| Formula | Symmetry | Case | Functional | Remark | Result | lab value |
|---|---|---|---|---|---|---|
| Ag2 S4 Si1 Zn1 | Pc | - | PET-MAD-S 1.6 (machine-learned potential) | - | atomic volume 20.9 A^3/atom | - |
| Al5 Co6 Ga3 | Pm | Pm-ordered, unlike-pair fraction 58% | HSE06 | doubtful: it includes the strain energy of another functional's geometry | energy measured from that of the Pm ordering with an unlike-pair fraction of 75% 2.664 meV atom⁻¹ | - |
| Fe1 Ta4 Ti1 | C2/m | - | SevenNet-0 (machine-learned potential) | - | ΔE_f -0.03 eV atom⁻¹ | - |
| Co1 Ru7 | Fm3̄m | at the lattice parameters of CoNi₇ | optB86b-vdW | - | D(E) averaged from about 0.2 eV below to about 0.2 eV above E_F 0.711 states/eV per atom; largest local magnetic moment (spin contribution) 0.000 μ_B | - |
| TiHfZrTaSe8 | Cm | at 2 GPa | rev-vdW-DF2 | - | atomic volume 22.1 A^3/atom | - |
| Ca1 Pt1 Ru1 Si2 | I4̄m2 | - | SevenNet-l3i5 (machine-learned potential) | - | elastic tensor component C44 44.88 GPa; Hill-averaged Poisson ratio 0.338; aggregate compressional wave velocity V_P 4.962 km s⁻¹; polycrystalline transverse sound velocity 2.455 km s⁻¹; elastic-constant Debye temperature T_D 317.5 K | - |
| Ag1 Pd2 Zn1 | Fm3̄m | - | r2SCAN | - | ρ 10.65 g/cm3; mean nearest-neighbour distance 2.694 Å; unit-cell edge length a 6.221 Å; mean distance d_avg of the 8 nearest atoms from the Zn site 2.694 Å | - |
| zeta-CoZn₁₃ | - | - | PBEsol | - | mean distance d_avg of the 12 nearest atoms from the Co site 2.534 Å | - |
| Cu1 Ga4 Ru5 | P4/mmm | - | PBEsol | - | atomic volume 13.3 A^3/atom | - |
| Ga1 Hf1 Nb1 Ti1 | P4mm | at the lattice parameters of HfTiNbSn | PBEsol | - | D(E) averaged from about 0.2 eV below to about 0.2 eV above E_F 1.146 states/eV per atom; average v_F 3.040 10⁵ m/s; Voigt–Reuss–Hill shear modulus 36.12 GPa; polycrystalline Young's modulus (Hill) 95.55 GPa; elastic tensor component C11 117.1 GPa; elastic tensor component C12 79.69 GPa | - |
| Co1 Ni3 | P6̄m2 | - | PBEsol+SOC | - | total magnetic moment per atom 0.88 Bohr magnetons per atom | Co0.25Ni0.75 (alloy, fcc, Fm-3m): saturation moment per atom 0.876 μB (298 K) |
| Cu1 Ge1 In2 O5 | P3m1 | at the lattice parameters of Sc₂CuGeO₅ | r2SCAN+rVV10 | doubtful: the cells may be in different spin or electronic states, so their differences needn't come from the stated change | D(E) averaged from about 0.2 eV below to about 0.2 eV above E_F 0.373 states/eV per atom | - |
| C2 N2 O2 Sn1 | P1̄ | - | rev-vdW-DF2 | - | directional harmonic mean hole mass ⟨1/m_h*⟩⁻¹ 1.201 mₑ | - |
| Bi1 P2 Y3 | P3̄m1 | - | WC | - | D(E) averaged from about 0.4 eV below to about 0.4 eV above E_F 0.253 states/eV per atom | - |
| Al4 As4 Hg1 Se1 | R3m | - | r2SCAN | - | CBM effective mass 0.13 mₑ | - |
| CuNi4In | P-6m2 | - | PBEsol | - | ρ 9.391 g/cm3; mean nearest-neighbour distance 2.375 Å; unit-cell edge length a 4.136 Å; unit-cell parameter c 4.931 Å; mean distance d_avg of the 11 nearest atoms from the Cu site 2.551 Å | - |
| Au2 Ba1 O8 Sr1 | P1 | - | PBEsol | - | atomic volume 15.1 A^3/atom | - |
| C7Br5N | Pc | - | r2SCAN+D3(BJ) | - | ΔE_f 0.23 eV atom⁻¹ | - |
| VPd4Au3 | Fmmm | -3% biaxial strain in the (001) plane | PBEsol | - | total magnetic moment per atom 0.00 Bohr magnetons per atom | - |
| Pb2 S2 Se1 Zn1 | Cmc2₁ | (001) biaxial strain, ε = -0.5% | WC | - | CBM effective mass 0.37 mₑ | - |
| Cd1 Cu2 Pb1 S3 Te1 | Cm | - | LDA | - | D(E) averaged from about 0.2 eV below to about 0.2 eV above E_F 0.297 states/eV per atom | - |
| Ag2F3 | R-3c | started as R-3 | PET-MAD-S 1.6 (machine-learned potential) | - | structural energy difference relative to the R3̄c form 0.00 meV atom⁻¹ | - |
| O3 Pb1 Sn1 | R3c | - | PBEsol | doubtful | ρ 9.155 g/cm3; mean nearest-neighbour distance 2.148 Å; unit-cell edge length a 5.775 Å; unit-cell parameter c 14.09 Å; mean distance d_avg of the 6 nearest atoms from the Sn site 2.071 Å | O3 Pb1 Sn1 (phase not stated): density 8.1 g/cm³ |
| Al6 Cu1 | C2/m | - | SCAN+rVV10 | - | D(E) averaged from about 0.2 eV below to about 0.2 eV above E_F 0.329 states/eV per atom | - |
| Ga1 Mn1 Pd2 | Fm3̄m | - | TM | - | total magnetic moment per atom 1.03 Bohr magnetons per atom | - |
| Ir4 Pd1 Ta5 | P4/mmm | - | optPBE-vdW | - | theoretical E_g 0.00 eV | - |
| Mg1 Ni2 Zr1 | P4₂/mmc | - | PBEsol | - | ΔE_f -0.27 eV atom⁻¹ | - |
| Ag2CdSnSTe3 | Cm | Cm order with 50% unlike pairs | LDA | doubtful: it includes the strain energy of another functional's geometry | ΔE_f -0.15 eV atom⁻¹ | - |
| Al2 Co4 Cr1 Fe1 | R3̄m | - | PBEsol | - | atomic volume 11.2 A^3/atom | - |
| Hf7 N4 Ta1 | P3m1 | - | r2SCAN | - | atomic volume 15.2 A^3/atom | - |
| C₂₀H₁₄MnO₁₀ | P1̄ | - | HSE06 | - | largest local magnetic moment (spin contribution) 4.391 μ_B | - |
| Ag7 Cu1 | Fmmm | - | TM | - | D(E) averaged from about 0.2 eV below to about 0.2 eV above E_F 0.277 states/eV per atom | - |